At the PBEsol level, Si: the Si(001) surface with 4 O added, structure 59f481 shows an energy from the start of -2.79 eV.